Q: What does r2SCAN + Landauer transport give for Ag substituting for Al at the Σ5 (310)[001] symmetric tilt grain boundary in L12 Al3Sc (solute concentration per unit boundary area: 1.89 nm⁻²) (remark: this method missed its lab check on pure metals' clean boundaries; may not be converged)?
A: The solute-induced increase in specific grain boundary resistance is 0.17 fΩ m², the AR is 1.96 fΩ m², the average probability of electron reflection is 53.1 % and the conductance per area from the Landauer formula is 0.2709 ×10¹⁵ S/m².

Task: estimate the r2SCAN + Landauer transport result for H at the Σ7 (321)[-111] symmetric tilt grain boundary in bcc W (interstitial, 1.06 solute atoms per nm²) (remark: this method missed its lab check on pure metals' clean boundaries; may not be converged).
Answer: solute-induced increase in specific grain boundary resistance -0.010 fΩ m², AR 1.16 fΩ m², average probability of electron reflection 49.1 % and conductance per area from the Landauer formula 0.4235 ×10¹⁵ S/m²

Task: estimate the LAK + Landauer transport result for Ag at the (21-31) twin boundary in hcp Ru (substituting for Ru, 1.07 solute atoms per nm²) (remark: the same calculation in r2SCAN missed its lab check on pure metals' clean boundaries; may not be converged).
Answer: solute-induced increase in specific grain boundary resistance 0.044 fΩ m², AR 0.822 fΩ m², average probability of electron reflection 55.6 % and conductance per area from the Landauer formula 0.6756 ×10¹⁵ S/m²

Task: estimate the PBEsol + Landauer transport result for the Ag-decorated Σ3(111)/[1-10] coherent twin GB in fcc-Rh (substitutional solute on the Rh site, 1.33 atoms nm⁻²) (remark: the same calculation in r2SCAN missed its lab check on pure metals' clean boundaries; may not be converged).
Answer: solute-induced increase in specific grain boundary resistance 0.0539 fΩ m², AR 0.132 fΩ m², average probability of electron reflection 22.5 % and conductance per area from the Landauer formula 1.704 ×10¹⁵ S/m²

Task: estimate the PBEsol + Landauer transport result for Cu at the Σ7 (321)[-111] symmetric tilt grain boundary in fcc Ir (substituting for Ir, 1.21 solute atoms per nm²) (remark: the same calculation in r2SCAN missed its lab check on pure metals' clean boundaries; may not be converged).
Answer: solute-induced increase in specific grain boundary resistance 0.064 fΩ m², AR 0.788 fΩ m², average probability of electron reflection 61.4 % and conductance per area from the Landauer formula 0.7792 ×10¹⁵ S/m²

Task: estimate the LAK + Landauer transport result for Zn solute at the Σ19(116)[1-10] symmetric tilt GB in bcc Mo (substitutional solute on the Mo site, 1.63 atoms nm⁻²) (remark: the same calculation in r2SCAN missed its lab check on pure metals' clean boundaries; may not be converged).
Answer: solute-induced increase in specific grain boundary resistance 0.001 fΩ m², AR 0.898 fΩ m², average probability of electron reflection 51.7 % and conductance per area from the Landauer formula 0.5752 ×10¹⁵ S/m²

Task: estimate the LAK + Landauer transport result for Mo in the Σ = 5 (210) symmetric tilt boundary of fcc Cu, tilt axis [001] (substitutional solute on the Cu site, 7.0 atoms nm⁻²) (remark: the same calculation in r2SCAN missed its lab check on pure metals' clean boundaries; may not be converged).
Answer: solute-induced increase in specific grain boundary resistance 0.916 fΩ m², AR 1.06 fΩ m², average probability of electron reflection 55.1 % and conductance per area from the Landauer formula 0.5188 ×10¹⁵ S/m²

Task: estimate the r2SCAN + Landauer transport result for Al-for-Ti substitution at the (101) twin boundary of C54-TiSi2 (coverage of 1.24 solute atoms per nm², with c the longest axis and a the shortest) (remark: this method missed its lab check on pure metals' clean boundaries; may not be converged).
Answer: solute-induced increase in specific grain boundary resistance 0.173 fΩ m², AR 1.15 fΩ m², average probability of electron reflection 42.6 % and conductance per area from the Landauer formula 0.3692 ×10¹⁵ S/m²

Task: estimate the LAK + Landauer transport result for RuAl (CsCl-type) Σ9[1-10](221) STGB with W on Al sites (solute concentration per unit boundary area: 3.75 nm⁻²) (remark: the same calculation in r2SCAN missed its lab check on pure metals' clean boundaries; the solute hardly binds there; the solute's site lies off the boundary plane; may not be converged).
Answer: solute-induced increase in specific grain boundary resistance 0.545 fΩ m², AR 1.45 fΩ m², average probability of electron reflection 66.6 % and conductance per area from the Landauer formula 0.4607 ×10¹⁵ S/m²

Q: What does r2SCAN + Landauer transport give for NiAl (CsCl prototype) with Ni replaced by Co at the Σ5 [001](210) STGB (solute concentration per unit boundary area: 2.73 nm⁻²) (remark: this method missed its lab check on pure metals' clean boundaries; the solute hardly binds there; the solute's site lies off the boundary plane; what a magnetic solute adds depends strongly on the functional; the functionals differ on the solute's moment; may not be converged)?
A: The solute-induced increase in specific grain boundary resistance is 0.197 fΩ m², the AR is 1.01 fΩ m², the average probability of electron reflection is 50.8 % and the conductance per area from the Landauer formula is 0.5007 ×10¹⁵ S/m².

Task: estimate the PBEsol + Landauer transport result for Mg in the Σ = 5 (210) symmetric tilt boundary of fcc Al, tilt axis [001] (substitutional solute on the Al site, 5.61 atoms nm⁻²) (remark: the same calculation in r2SCAN missed its lab check on pure metals' clean boundaries; may not be converged).
Answer: solute-induced increase in specific grain boundary resistance 0.245 fΩ m², AR 0.631 fΩ m², average probability of electron reflection 48.5 % and conductance per area from the Landauer formula 0.7692 ×10¹⁵ S/m²

Task: estimate the LAK + Landauer transport result for Ti substituting for Si at the (111) twin boundary in MnP-type NiSi (0.88 solute atoms per nm²) (remark: the same calculation in r2SCAN missed its lab check on pure metals' clean boundaries; may not be converged).
Answer: solute-induced increase in specific grain boundary resistance 0.1 fΩ m², AR 1.72 fΩ m², average probability of electron reflection 51.1 % and conductance per area from the Landauer formula 0.2967 ×10¹⁵ S/m²